DFT results

We ran PBEsol on HSE06 geometries on interstitial Ag in monoclinic HfO2 (P21/c) (charge 0, spin 1/2, about C1 symmetry, nucleus: Hf with 7 O at 2.03 to 2.30 Å, 4.36 Å from the atom with the most spin) (remark: hardly checked against measurements for such a metal; this charge is never the stable one; the orbital term is left out, and may be large; the isotropic part lacks core polarization) and found that its isotropic ¹⁷⁷Hf hyperfine coupling a is 42.1 MHz and its axial ¹⁷⁷Hf hyperfine coupling b (A∥ = a + 2b) is 1.17 MHz.